Computed values

| Compound | Case | Functional | Remark | ¹⁷⁷Hf isotropic hyperfine parameter a_iso [MHz] | ¹⁷⁷Hf anisotropic hyperfine parameter b (A∥ = a + 2b) [MHz] |
|---|---|---|---|---|---|
| monoclinic HfO₂ | Sr-Li pair (Sr_Hf–Liᵢ), charge 0, spin 1/2, about C1 symmetry, nucleus: Hf with 7 O at 2.02 to 2.70 Å and 1 Li at 2.57 Å, 2.7 Å from the atom with the most spin | HSE06 hybrid DFT | this charge is never the stable one; the isotropic part lacks core polarization | -15.9 | -0.41 |